Calculated properties

RPBE predicts that Ti substituting for Sc at the coincidence interface of Al3Sc(111) with Ti-terminated TiN(111) (one solute atom per 0.87 nm², matched at 1:4 surface cells, rotated by 0°, TiN strained by -3.4% and -3.4%) (remark: the same calculation in r2SCAN missed its lab check; an idealized interface, with no sites tried inside the TiN; the conductor would break within itself first) has a Rice-Wang change in the work of separation per solute atom (negative if embrittling) (solute on the TiN fracture surface) of 3.04 eV. r²SCAN predicts that ruthenium substituted for silicon at the coincidence interface between silicon-terminated CoSi2(111) and tantalum-terminated WC-structured TaN(0001) (one solute atom per 0.86 nm², matched at 7:12 surface cells, rotated by 10.9°, TaN strained by -2.2% and -2.2%) (remark: this method missed its lab check; an idealized interface, with no sites tried inside the TaN; may depend strongly on the coverage; the conductor would break within itself first) has a Rice-Wang change in the work of separation per solute atom (negative if embrittling) (solute on the CoSi2 fracture surface) of 0.16 eV and a change in the work of separation per area (solute on the CoSi2 fracture surface) of 0.03 J/m². PBEsol predicts that Ti at the coincidence interface of Rh(111) with Ti(0001) (one solute atom per 1.00 nm², matched at 16:13 surface cells, rotated by 13.9°, Ti strained by 1.6% and 1.6%) (remark: the same calculation in r2SCAN missed its lab check; an idealized interface, with no sites tried inside the Ti; the conductor would break within itself first) has a Rice-Wang change in the work of separation per solute atom (negative if embrittling) (solute on the Ti fracture surface) of 3.15 eV. PBEsol predicts that silver substituted for aluminum at the (112)[1-10] symmetrical tilt grain boundary in theta-CuAl2 (one solute atom per 0.83 nm²) (remark: not checked against measurements; the fracture surfaces are metastable) has a Rice-Wang change in the work of separation per solute atom (negative if embrittling) (solute left where the cleavage finds it) of 0.25 eV. PBEsol predicts that a Ti_Ru substitutional defect at the Σ7 (321)[-111] symmetric tilt GB in RuAl (CsCl type) (one solute atom per 1.00 nm²) (remark: not checked against measurements) has a Rice-Wang change in the work of separation per solute atom (negative if embrittling) (solute left where the cleavage finds it) of 0.03 eV. r²SCAN predicts that substitutional Cu on Ni sites at the (111) twin boundary of MnP-type NiSi (one solute atom per 1.14 nm²) (remark: not checked against measurements; the cut leaves faces that lie above the crystal's plain ones) has a Rice-Wang change in the work of separation per solute atom (negative if embrittling) (solute left where the cleavage finds it) of -0.11 eV, a change in the work of separation per area (solute left where the cleavage finds it) of -0.02 J/m² and a free-surface segregation energy from a substitutional site in bulk NiSi (negative if bound) (solute left where the cleavage finds it) of -0.65 eV. r²SCAN predicts that Al at the coincidence interface of Mo(110) with Ti(0001) (one solute atom per 1.05 nm², matched at 15:14 surface cells, rotated by 0.4°, Ti strained by 1.4% and -0.6%) (remark: this method missed its lab check; an idealized interface, with no sites tried inside the Ti; the partner has distorted; a lower, rearranged form isn't counted; may depend strongly on the coverage; the host has moments that may be an artifact) has a Rice-Wang change in the work of separation per solute atom (negative if embrittling) (solute on the Mo fracture surface) of -0.21 eV and a change in the work of separation per area (solute on the Mo fracture surface) of -0.03 J/m². r²SCAN gives Al substituting for Si at the coincidence interface of tetragonal MoSi2(110) with Si-terminated 3C-SiC(111) (one solute atom per 0.71 nm², matched at 4:9 surface cells, rotated by 0.1°, SiC strained by -2% and -2.3%) (remark: this method missed its lab check; an idealized interface, with no sites tried inside the SiC; includes a transfer of charge that parted faces wouldn't have) a Rice-Wang change in the work of separation per solute atom (negative if embrittling) (solute on the SiC fracture surface) of 0.01 eV and a change in the work of separation per area (solute on the SiC fracture surface) of 0.00 J/m².